At the ωB97M-V//ωB97X-D3(BJ) level, gaseous AsCl2(NHtBu) (name: (tert-butylamino)dichloroarsine) shows a N 2p share of the orbital emptied by vertical ionization of 66 %, a Cl 3p share of the orbital emptied by vertical ionization of 14 %, a C 2p share of the orbital emptied by vertical ionization of 12 % and a root-mean-square radius of the orbital emptied by vertical ionization of 1.8 Å. According to ωB97M-V//ωB97X-D3(BJ), gaseous As(NH2)3 (name: triaminoarsine) has a N 2p share of the orbital emptied by vertical ionization of 52 %, a As 4p share of the orbital emptied by vertical ionization of 28 %, a As 4s share of the orbital emptied by vertical ionization of 12 % and a root-mean-square radius of the orbital emptied by vertical ionization of 1.8 Å.